a-InGaZnO4 obtained at a quenching rate of 270 K ps⁻¹, O atom (bonded to 1 In and 2 Ga; to 3 Ga without the defect; 3.60 Å from the defect) at interstitial H (charge -1; as a hydroxyl; nearest metals Ga at 2.5 Å, Zn at 2.6 Å, Ga at 2.6 Å, In at 2.8 Å and Ga at 3.0 Å) by r²SCAN (remark: such values missed their lab check; a learned potential made the glass; metals trap two of the electrons, and in HSE06 such forms are almost never as stable as charge +1; includes a lasting rearrangement of the glass) → C_Q (e²qQ/h) of ¹⁷O 4.85 MHz, quadrupolar asymmetry 0.38